Q: What does hybrid DFT (HSE06) give for Cs2PbCl2Br2 (space group I4/mmm)?
A: The calculated E_gap is 3.4 eV.

Q: What does HSE06+D3 give for an ultrathin sheet of ordered ZrSnS3.5Se0.5 (space group Pm) (2L)?
A: The calculated minimum direct energy gap is 1.130 eV.

Q: What does hybrid DFT (HSE06) give for a chromium-for-copper substitution in La2CuO4 (space group Cmce) (1 in every 4 substituted) (remark: doubtful: it includes the strain energy of another functional's geometry)?
A: The ΔE_sub is -4.6 eV.

Task: estimate the hybrid DFT (HSE06) result for CaLaAgTe3 (space group P21/m).
Answer: calculated E_gap 1.2 eV

Task: estimate the PET-OMat-S (machine-learned potential) result for Nb3B2 (101) (space group P4/mbm) (slab thickness = 5.8 Å).
Answer: surface energy 3.1 J/m^2

Task: estimate the hybrid DFT (HSE06) result for an indium-for-silver substitution in LaPd4Ag2 (space group I4/mmm) (1 in every 8 substituted).
Answer: ΔE_sub -1.4 eV

Task: estimate the HSEsol result for the (100) surface of Ag3BrI2 (space group Imm2) (11.3 Å film).
Answer: calculated E_gap 2.6 eV

Q: What does SevenNet-0 (machine-learned potential) give for Hf3MnN (space group Cmcm) (remark: doubtful: it relaxed to a cell whose proportions differ from the given one's by over 8%)?
A: The heat of formation is -0.8 eV per atom.

Q: What does hybrid DFT (HSE06) give for Bi3PS3 (010) (space group P2_1/m) (slab thickness = 10.2 Å)?
A: The electron affinity is 4.5 eV.

Q: What does DFT (PBEsol) give for ordered Hf0.5Zr0.5Sb0.5As0.5 (space group P-6m2)?
A: The lowest zone-centre optic mode frequency (negative when imaginary) is 81.44 cm-1.

Task: estimate the DFT (PBEsol) result for a (001) film of Au3In (about 10 Å thick, with Sb for the outermost In).
Answer: calculated E_gap 0.0 eV

Task: estimate the DFT (r2SCAN) result for a copper-for-tantalum substitution in M-YTaO4 (space group C2/c) (Cu doping level: 12.5%) (remark: doubtful: the cell's symmetry or starting geometry may have kept it from a lower structure).
Answer: average distance from the impurity site to the 4 nearest atoms 1.897 angstrom

Q: What does DFT (PBEsol) give for a (010)-oriented film of FeCoSi (thickness t ≈ 7 Å)?
A: The magnetic moment is 1.0 μ_B/atom.

Q: What does EAM (force field) give for NiCuAl2 (110) (space group Fm-3m) (slab thickness = 8.2 Å)?
A: The surface energy is 1.1 J/m^2.

Task: estimate the DFT (PBEsol) result for V2MoAu (space group P4/mmm).
Answer: elastic stiffness coefficient c13 162.6 GPa, elastic stiffness coefficient c33 295.1 GPa, elastic stiffness coefficient c44 72.03 GPa, Hill-averaged Poisson ratio 0.350, polycrystalline longitudinal sound velocity 5.242 km s⁻¹ and isotropic aggregate V_S 2.520 km s⁻¹

Q: What does MACE-MPA-0 (machine-learned potential) give for Y4ZnAl3 (space group P4/mmm)?
A: The elastic stiffness coefficient c44 is 53.75 GPa and the Hill-averaged Poisson ratio is 0.258.

Q: What does DFT (r2SCAN) give for a neutral molybdenum vacancy in NbW3MoC5 (space group P3m1) (calculated in a cell of 40 atoms)?
A: The N(E) within ~0.4 eV of E_F is 0.287 states/eV per atom.

Task: estimate the DFT (r2SCAN) result for a (101)-oriented film of Ta3WRu2 (film thickness ~9 Å, {310}-oriented with respect to the parent cubic axes).
Answer: N(E) within ~0.2 eV of E_F 0.777 states/eV per atom

Q: What does PET-OMat-S (machine-learned potential) give for LiRhS2 (space group P-3m1)?
A: The shear modulus (VRH average) is 39.63 GPa, the Hill Young's modulus E_H is 101.0 GPa, the elastic stiffness coefficient c11 is 163.2 GPa, the elastic stiffness coefficient c12 is 51.27 GPa, the elastic stiffness coefficient c13 is 41.26 GPa and the elastic stiffness coefficient c33 is 97.76 GPa.

Q: What does PBEsol+DMFT give for an aluminum-for-boron substitution in Co2B (space group I4/mcm) (1 in every 8 substituted)?
A: The maximum dynamically screened moment of a d shell in the paramagnetic state is 0.508 μ_B and the maximum equal-time d-shell moment is 1.514 μ_B.

Q: What does HSE12 give for the (10-10) surface of CsKNa2Te2 (space group P-3m1) (13.9 Å film)?
A: The electron affinity is 2.4 eV.

Task: estimate the DFT (r2SCAN) result for CaPd4In2Sn (space group R-3m).
Answer: unit-cell parameter a 4.710 angstrom and cell parameter along the c axis 23.05 angstrom

Task: estimate the DFT (r2SCAN) result for FrCuAs (space group C2/m).
Answer: unit-cell parameter a 14.30 angstrom, unit cell dimension b 4.183 angstrom, cell parameter along the c axis 6.887 angstrom, mass per unit volume 6.141 g/cm3, mean nearest-neighbor separation 2.752 angstrom and conventional-cell β 108.4 deg

Q: What does DFT (PBEsol) give for a neutral P vacancy (site 2 of 2) in Y8P3S4 (space group C2/m) (30-atom cell, from the pure elements)?
A: The defect formation energy is 3.6 eV.

Q: What does hybrid DFT (HSE06) give for Sc4IrNi2 (0001) (space group R-3m) (slab thickness = 7.2 Å)?
A: The N(E) within ~0.2 eV of E_F is 0.557 states/eV per atom.

Task: estimate the DFT (r2SCAN) result for Ni9Al2Ga (space group P4/mmm).
Answer: magnetic moment 0.2 μ_B/atom

Q: What does DFT (r2SCAN) give for ordered Cs0.5Li0.5I (001) (space group Immm) (slab thickness = 8.6 Å)?
A: The surface energy is 0.2 J/m^2.

Task: estimate the PET-OMat-S (machine-learned potential) result for HfCo6Si6 (space group P6/mmm).
Answer: elastic stiffness coefficient c44 106.7 GPa, Hill-averaged Poisson ratio 0.250, polycrystalline longitudinal sound velocity 7.041 km s⁻¹, isotropic aggregate V_S 4.064 km s⁻¹ and Debye temperature from elastic constants 586.9 K

Task: estimate the HISS result for stannite Cu2ZnSiTe4 (space group I-42m).
Answer: calculated largest spacing between adjacent energy levels near the Fermi level 1.508 eV and calculated HOMO-LUMO gap 1.508 eV
Experiment gives it a band gap of 1.47 eV (stannite, 300 K, direct).

Task: estimate the hybrid DFT (HSE06) result for the (100) surface of BaBF5 (space group Pmn21) (9.9 Å film).
Answer: surface energy 0.3 J/m^2

Task: estimate the r2SCAN+D3(BJ) result for a chlorine-for-sulfur substitution (site 1 of 4) in ordered HfSSe0.75Te0.25 (space group P3m1) (1 in every 12 substituted).
Answer: N(E) within ~0.4 eV of E_F 0.256 states/eV per atom

Q: What does DFT (r2SCAN) give for a neutral Au-on-Y antisite in Y2PdAu3Ga4 (space group P-4m2) (30-atom cell)?
A: The N(E) within ~0.4 eV of E_F is 0.396 states/eV per atom.